We ran DFT (PBEsol) on a nanosheet of niobium disulfide (NbS₂) and found that its a is 3.303 Å, its mean NN distance is 2.462 Å and its thickness between the outermost atoms is 3.114 Å. We ran r2SCAN meta-GGA on tetragonal Ti₇C₃N₄ (I4mm) and found that its atomic volume is 9.8 A^3/atom. When rhombohedral CdCrS₂ (R3m) (at the lattice parameters of CdCrSe₂) is calculated with DFT (PBEsol), the mean NN distance is 2.510 Å and the average S-site bond length (4 nearest neighbors) is 2.555 Å. When zinc-blende germanium carbide (F-43m) is calculated with HSE06 hybrid DFT, the computed Eg is 2.41 eV. We ran r2SCAN meta-GGA on Sr2CaO3 (P-3m1) (-1.2% biaxial strain in the (0001) plane) and found that its computed min. direct gap is 4.072 eV. When orthorhombic VSeO₅ (Pnma) (at the lattice parameters of SnSeO₅) is calculated with r2SCAN meta-GGA, the net magnetization is 0.14 μB per atom. When orthorhombic SnGeSeTe (Pmn2₁) (uniaxial strain ε = -0.75% along [100]) is calculated with rev-vdW-DF2 (remark: doubtful: the gap is so narrow that the bands may be inverted), the directional harmonic mean hole mass ⟨1/mh*⟩⁻¹ is 0.190 m0. We ran DFT-LDA on monoclinic IrPt₂NiSi₄ (Pm) and found that its electronic density of states near the Fermi level (within about 0.2 eV) is 0.243 states/eV per atom. We ran WC on trigonal Cs₂HfTiBr₆ (P-3m1) and found that its net magnetization is 0.19 μB per atom. When GaAl4Sb5 (R3m) is calculated with r2SCAN+D3(BJ) (remark: doubtful), the orientationally averaged electronic relative permittivity εr,∞ is 10.93 and the orientationally averaged refractive index in the long-wavelength limit is 3.306. We ran DFT (PBE) on tetragonal FeNiN (P4/mmm) and found that its a is 2.805 Å, its cell length c is 3.724 Å, its mass density is 7.284 g/cc, its mean NN distance is 1.902 Å, its smallest first-neighbour distance of nickel is 1.862 Å and its d_max from Ni to its first coordination shell is 1.862 Å. Experiment gives FeNiN (P4/mmm) a = 2.83, c = 3.713 Å (filled-up AuCu I type (tP3)). When rhombohedral ordered Hf₀.₇₅Ti₀.₂₅N (R-3m) (+0.8% biaxial strain parallel to (10-10)) is calculated with DFT (PBE), the atomic volume is 11.3 A^3/atom. When CrNbN2 (R-3m) is calculated with DFT (PBEsol), the net magnetization is 0.43 μB per atom. When monoclinic NiZnSi₂O₆ (C2/c) is calculated with r2SCAN meta-GGA, the net magnetization is 0.20 μB per atom. When rhombohedral RbBe₂BO₃F₂ (R32) is calculated with DFT (PBEsol) (remark: doubtful), the directional harmonic mean hole mass ⟨1/mh*⟩⁻¹ is 2.502 m0. When Ni3Zn3Sn2 (Pmm2) (-1% uniaxial strain along [001]) is calculated with MACE-MPA-0 (machine-learned potential), the atomic volume is 14.9 A^3/atom. We ran r2SCAN meta-GGA on rhombohedral In₂B₃N₃As₂ (R3m) (remark: doubtful: it includes the strain energy of another functional's geometry) and found that its formation energy is 0.13 eV atom⁻¹. We ran DFT (PBEsol) on Re6IrPd (P-6m2) (on the lattice of Mn6IrPd) and found that its electronic density of states near the Fermi level (within about 0.2 eV) is 0.378 states/eV per atom. We ran HSE06@PBE on orthorhombic Ge₂N₂O (Cmc2₁) and found that its computed Eg is 4.00 eV. When monoclinic LiZn₂O₃ (C2/c) (at the lattice parameters of LiMn₂O₃) is calculated with DFT (PBE) (remark: doubtful), the electronic density of states near the Fermi level (within about 0.4 eV) is 0.519 states/eV per atom. When YAuOS (P3m1) is calculated with DFT (PBE) (remark: doubtful: it includes the strain energy of another functional's geometry), the formation energy is -1.32 eV atom⁻¹. When rhombohedral ordered Ga₀.₆Al₀.₄N (R3m) (+1.5% biaxial strain parallel to (0001), zero out-of-plane strain) is calculated with BLYP+D3(BJ), the directional harmonic mean hole mass ⟨1/mh*⟩⁻¹ is 0.561 m0. When trigonal CSi₂ (P3m1) is calculated with RPBE, the atomic volume is 13.2 A^3/atom. We ran SevenNet-l3i5 (machine-learned potential) on EuAgO2 (R-3m) and found that its lowest q = 0 optical phonon frequency ν_opt (minus sign if imaginary) is 83.80 cm-1.